{"formula": "Cu7Al6", "sg": "R-3m", "xc": "EAM (force field)", "c44 [GPa]": 16.02, "Hill-averaged Poisson ratio": 0.381, "aggregate compressional wave velocity V_P [km s⁻¹]": 5.073, "polycrystalline transverse sound velocity [km s⁻¹]": 2.223, "Debye temperature from elastic constants [K]": 306.6}
{"formula": "MgMoFe₄", "sg": "F4̄3m", "case": "substitutional W impurity at the Mo site, substitution level 1/4", "xc": "r2SCAN", "remark": "doubtful", "a-axis lattice constant [Å]": 6.816, "mean dopant–neighbour distance over the 16 closest atoms [Å]": 2.851, "relative change in mean atomic volume [%]": -0.383}
{"formula": "Y2Ga4ScAlN8", "sg": "Amm2", "xc": "SCAN0", "50th-percentile optical transition energy [eV]": 8.411}
{"formula": "La₃NOS₂", "sg": "C2/m", "case": "(100) facet, 7.8 Å thick", "xc": "N12", "calculated band gap [eV]": 1.3}
{"formula": "Ga4AlPSb4", "sg": "R3m", "case": "(11-20) surface, 4.2 Å film", "xc": "PBEsol", "electron affinity [eV]": 3.8}
{"formula": "Mo₂SSeTe₂", "sg": "Cm", "case": "atomically thin sheet, layer number N = 1", "xc": "PET-MAD-S 1.6+D3(BJ) (machine-learned potential)", "ΔH_f [eV/atom]": -0.5}
{"formula": "SrMg₄Zn", "sg": "Pmma", "case": "substitutional Ag impurity at the Mg site (next to 6 Mg, 4 Sr and 2 Zn), substitution level 1/16", "xc": "PET-OMat-S (machine-learned potential)", "substitutional energy [eV]": -0.1}
{"formula": "HfSn₃S₅Se₃", "sg": "Pm", "case": "atomically thin sheet, 2-layer", "xc": "rVV10", "ionization potential [eV]": 6.1}